According to HSE06, magnesium bismuth iodide (Mg3BiI3) [#6] has a calculated band-gap energy of 1.64 eV.
According to r2SCAN, K2ZnSiS4 [I-4] has a calculated band-gap energy of 3.87 eV.
According to HSE06, In5AlP4Sb2 [#156] (uniaxially strained by +1.5% along [1-100], zero transverse strain) has a calculated band-gap energy of 0.00 eV.
According to mBEEF, indium gallium phosphide (InGaP2) [#166] has a calculated band-gap energy of 0.33 eV. Experimentally, Ga0.5In0.5P (alloy, F-43m) has a band gap of 1.9 eV (298 K, direct, random alloy (disordered Ga/In)).
According to HSE06, B2NAs [#115] (uniaxially strained by -0.8% along [001]) has a calculated band-gap energy of 0.66 eV.
At the PBEsol level, cesium copper rhodium chloride (CsCu2RhCl6) [#148] (pressurized to 6 GPa) shows a calculated band-gap energy of 0.74 eV.
At the r2SCAN+rVV10 level, MgZr2O5 [Cmcm] shows a calculated band-gap energy of 4.92 eV.
According to HSE06, tin silicide (SnSi3) [#63] (-2.25% equibiaxial strain in (100), other strain components zero) has a calculated band-gap energy of 0.00 eV.
According to WC, InPO2S2 [#1] has a calculated band-gap energy of 2.04 eV.
At the LDA level, palladium copper oxide (PdCuO2) [#166] shows a calculated band-gap energy of 0.00 eV.
According to r2SCAN, YCr2SiP [#107] (remark: not the ground state) has a calculated band-gap energy of 0.00 eV.
At the HSE06 level, strontium lead tin oxide (Sr2PbSnO6) [#14] (pressurized to 12 GPa) shows a calculated band-gap energy of 2.95 eV.
According to evGW@r2SCAN, InAl3P2As2 [#35] has a calculated band-gap energy of 2.06 eV.
According to PBEsol+DMFT, RuPt2CuAl2 intermetallic [#115] has a calculated band-gap energy of 0.00 eV.
At the MS2 level, La3Rh2In3 intermetallic [#189] shows a calculated band-gap energy of 0.00 eV.
According to HSE06+D3(BJ), bismuthinite (Bi2S3) has a calculated band-gap energy of 1.86 eV. In the lab, Bi2S3 (Pnma) shows a band gap of 1.3 eV (298 K).